OCH3-terminated α-cristobalite SiO2(101) (4.9 OCH3/nm²), reaction OMe* + aniline → NHPh* + MeOH, surface cell area 1.63 nm², p = 10 Pa by transition-state theory on ωB97M-V//r2SCAN+rVV10 (remark: r2SCAN+rVV10 missed its lab check on sticking probabilities) -> Arrhenius activation energy at 250 °C, relative to the adsorbed state 1.92 eV, log10 k_fwd (k_fwd in s⁻¹, adsorbed reactant) at 250 °C -8.0, base-10 logarithm of the reverse rate coefficient in s⁻¹ at 250 °C -3.4, log10 of the reactive sticking probability at 250 °C -19.7
Ru (P6_3/mmc, No. 194), Mn replacing Ru at the coherent twin interface with (10-11) twin plane by RPBE on r2SCAN geometries (remark: not checked against measurements) -> segregation energy at the smaller site in the fault plane (negative = bound) -0.236 eV